Simulation summary

precursor complex for gas-phase conversion of MoOF₄ and SiH(NH₂)₃ into MoH(O)F₃ and SiF(NH₂)₃, singlet; second reactant: a molecular model of a hydride on nitride; surface modeled: silicon nitride | ωB97X-D3(BJ) | r(Mo–F) of the scissile bond 1.85 Å | Mayer bond order of the Mo–F bond broken in the reaction 0.88 | r(Si–H) of the scissile bond 1.48 Å | Mayer bond order of the Si–H bond broken in the reaction 0.97 | d(Mo–H) for the bond formed by the reaction 3.79 Å | Mayer bond order for the molybdenum–hydrogen bond established in the course of the reaction 0.00
the transition state of the gas-phase silylation MoOF4 + SiH4 → MoO(SiH3)F3 + HF, singlet path | ωB97X-V | breaking Mo–F bond length 2.14 Å | Mayer bond order for the Mo-F bond being cleaved 0.40 | breaking H–Si bond length 1.80 Å | Mayer bond order for the H-Si bond being cleaved 0.34 | Mo···Si separation in the nascent bond 2.85 Å | MBO of the forming Mo–Si bond 0.60
MoH(O)F₃···SiF(CH₃)₃ product complex formed by gas-phase ligand exchange between MoOF₄ and SiH(CH₃)₃, multiplicity: singlet | ωB97X-D3(BJ) | r(Mo–F) of the scissile bond 2.47 Å | Mayer bond order of the Mo–F bond broken in the reaction 0.15 | r(Si–H) of the scissile bond 3.72 Å | Mayer bond order of the Si–H bond broken in the reaction 0.00 | d(Mo–H) for the bond formed by the reaction 1.69 Å | Mayer bond order for the molybdenum–hydrogen bond established in the course of the reaction 0.92
transition state for the gas-phase protolysis reaction MoOF₄ + HCl → MoOClF₃ + HF, singlet pathway | ωB97X-D3(BJ) | breaking Mo–F bond length 2.10 Å | Mayer bond order for the Mo-F bond being cleaved 0.44 | breaking H–Cl bond length 1.59 Å | Mayer bond order for the H-Cl bond being cleaved 0.45 | Mo···Cl separation in the nascent bond 2.61 Å | MBO of the forming Mo–Cl bond 0.60
the gas-phase protolysis MoO2F2 + HCOOH → MoO2(HCOO)F + HF | ωB97X-D3(BJ) | length of the reacting Mo–F bond in the first reactant 1.84 Å | Mayer bond index for the Mo-F bond that reacts in the first reactant 0.82 | atomic charge of Mo in the first reactant from Hirshfeld population analysis 1.10 e | d(H–O) of the reacting bond in the second reactant 0.97 Å | Mayer bond index for the H-O bond that reacts in the second reactant 0.95
complex of MoOF₃ with SiH₃F produced in the gas-phase abstraction reaction between MoOF₄ and SiH₃, S = 1/2 | ωB97X-D3(BJ) | r(Mo–F) of the scissile bond 2.24 Å | Mayer bond order of the Mo–F bond broken in the reaction 0.20 | d(Si–F) for the bond formed by the reaction 1.67 Å | Mayer bond order for the silicon–fluorine bond established in the course of the reaction 0.81
gas-phase reaction MoF6 + Si(NH2)3 → MoF5 + SiF(NH2)3, second reactant: a molecular model of a K centre, which is a threefold Si with an unpaired electron; surface modeled: silicon nitride | ωB97X-D3(BJ) | length of the reacting Mo–F bond in the first reactant 1.82 Å | Mayer bond index for the Mo-F bond that reacts in the first reactant 0.97 | atomic charge of Mo in the first reactant from Hirshfeld population analysis 1.15 e
MoF₆ + TiCl₄ → MoClF₅ + TiCl₃F ligand-exchange transition state in the gas phase, singlet channel, step 2 out of 2 | ωB97X-D3(BJ) | r(Mo–F) of the scissile bond 2.09 Å | Mayer bond order of the Mo–F bond broken in the reaction 0.41 | r(Ti–Cl) of the scissile bond 2.45 Å | Mayer bond order of the Ti–Cl bond broken in the reaction 0.56 | d(Mo–Cl) for the bond formed by the reaction 2.51 Å | Mayer bond order for the molybdenum–chlorine bond established in the course of the reaction 0.75
MoF₆ + AlH(CH₃)₂ → MoHF₅ + Al(CH₃)₂F (gas-phase ligand exchange) | ωB97X-D3(BJ) | length of the reacting Mo–F bond in the first reactant 1.82 Å | Mayer bond index for the Mo-F bond that reacts in the first reactant 0.97 | atomic charge of Mo in the first reactant from Hirshfeld population analysis 1.15 e | d(Al–H) of the reacting bond in the second reactant 1.59 Å | Mayer bond index for the Al-H bond that reacts in the second reactant 0.94 | Hirshfeld charge on Al in the second reactant 0.55 e
product complex for the gas-phase silylation reaction MoO₂F₂ + SiH₂Cl₂ → MoO₂(SiHCl₂)F + HF, multiplicity: singlet | ωB97X-D3(BJ) | r(Mo–F) of the scissile bond 2.46 Å | Mayer bond order of the Mo–F bond broken in the reaction 0.19 | r(H–Si) of the scissile bond 2.78 Å | Mayer bond order of the H–Si bond broken in the reaction 0.00 | d(Mo–Si) for the bond formed by the reaction 2.55 Å | Mayer bond order for the molybdenum–silicon bond established in the course of the reaction 0.90
the product complex of the gas-phase ligand exchange MoOF4 + BH3 → MoH(O)F3 + BH2F, singlet | ωB97X-D3(BJ) | r(Mo–F) of the scissile bond 2.27 Å | Mayer bond order of the Mo–F bond broken in the reaction 0.22 | r(B–H) of the scissile bond 1.45 Å | Mayer bond order of the B–H bond broken in the reaction 0.36 | d(Mo–H) for the bond formed by the reaction 1.81 Å | Mayer bond order for the molybdenum–hydrogen bond established in the course of the reaction 0.57
MoF₅ + AlH₃ → MoHF₄ + AlH₂F (gas-phase ligand exchange) | ωB97X-D3(BJ) | length of the reacting Mo–F bond in the first reactant 1.81 Å | Mayer bond index for the Mo-F bond that reacts in the first reactant 0.96 | atomic charge of Mo in the first reactant from Hirshfeld population analysis 1.08 e | d(Al–H) of the reacting bond in the second reactant 1.59 Å | Mayer bond index for the Al-H bond that reacts in the second reactant 0.95 | Hirshfeld charge on Al in the second reactant 0.49 e